First-principles data

Compound & Case & Functional & Remark & Result \\
\hline
a-InZnO (In:Zn = 1:1) & In atom (bonded to 6 O; 3.90 Å from the defect) at an O vacancy holding one H (charge -1; as H on metal; the missing O was bonded to 4 In; nearest metals In at 1.9 Å, In at 2.1 Å, In at 2.3 Å, In at 2.6 Å and Zn at 3.1 Å) & HSE06 on r2SCAN geometries & such values missed their lab check, which had only other elements; a learned potential made the glass; it may ionize in a larger cell; metals trap two of the electrons, and in HSE06 such forms are almost never as stable as charge +1; the sign means little, as η is near 1 & ¹¹⁵In quadrupolar coupling constant C_Q 152 MHz \\
amorphous InGaZnO4 (cooled at 270 K/ps) & In atom (bonded to 6 O at 2.08 to 2.45 Å), defect-free, quenched sample 5 & r2SCAN meta-GGA & such values missed their lab check, which had only other elements; a learned potential made the glass & ¹¹⁵In quadrupolar coupling constant C_Q -264 MHz; quadrupole asymmetry parameter η 0.74 \\
a-In–Ga–Zn–O with cation ratio In:Ga:Zn = 2:1:1 & In atom (with a share of the trapped electrons; neighbours O at 2.07, 2.10 and 2.11 Å; nearest metal In at 2.86 Å; 4.0 Å from the defect) at an O vacancy holding one H (charge -1; as H on metal; the missing O was bonded to 1 In and 2 Ga; nearest metals Ga at 1.9 Å, In at 2.0 Å, Ga at 2.7 Å, Zn at 3.1 Å and Zn at 3.3 Å) & HSE06 on r2SCAN geometries & such values missed their lab check, which had only other elements; a learned potential made the glass; it may ionize in a larger cell; metals trap two of the electrons, and in HSE06 such forms are almost never as stable as charge +1 & ¹¹⁵In quadrupolar coupling constant C_Q 223 MHz; quadrupole asymmetry parameter η 0.68 \\
a-In₂O₃ & In atom (bonded to 5 O; to 6 O without the defect; 2.59 Å from the defect) at an O vacancy (charge +2; the missing O was bonded to 4 In; nearest metals In at 2.3 Å, In at 2.5 Å, In at 2.5 Å, In at 2.6 Å and In at 3.1 Å) & HSE06 on r2SCAN geometries & such values missed their lab check, which had only other elements; a learned potential made the glass & ¹¹⁵In quadrupolar coupling constant C_Q 163 MHz \\
a-InZnO (In:Zn = 5:1) & In atom (bonded to 6 O at 2.13 to 2.34 Å), defect-free quenched configuration #2 & r2SCAN meta-GGA & such values missed their lab check, which had only other elements; a learned potential made the glass & ¹¹⁵In quadrupolar coupling constant C_Q -98 MHz; quadrupole asymmetry parameter η 0.70 \\
a-In–Ga–Zn–O with cation ratio In:Ga:Zn = 2:2:1 & In atom (bonded to 5 O at 2.06 to 2.28 Å), defect-free quenched configuration #3 & r2SCAN with semicore states & such values missed their lab check, which had only other elements; a learned potential made the glass & ¹¹⁵In quadrupolar coupling constant C_Q -197 MHz \\
a-InGaO (In:Ga = 3:1) & In atom (bonded to 6 O at 2.14 to 2.27 Å), defect-free quenched configuration #3 & HSE06 on r2SCAN geometries & such values missed their lab check, which had only other elements; a learned potential made the glass & ¹¹⁵In quadrupolar coupling constant C_Q -144 MHz \\
amorphous In-Ga-Zn oxide (In:Ga:Zn = 1:3:2) & In atom (bonded to 5 O; to 6 O without the defect; 2.44 Å from the defect) at an O vacancy holding one H (charge -1; as H on metal; the missing O was bonded to 1 In, 1 Ga and 1 Zn; nearest metals Zn at 1.5 Å, Ga at 1.6 Å, In at 2.4 Å, Ga at 3.1 Å and Zn at 3.3 Å) & HSE06 on r2SCAN geometries & such values missed their lab check, which had only other elements; a learned potential made the glass; the structure isn't a minimum in HSE06; metals trap two of the electrons, and in HSE06 such forms are almost never as stable as charge +1 & ¹¹⁵In quadrupolar coupling constant C_Q -215 MHz \\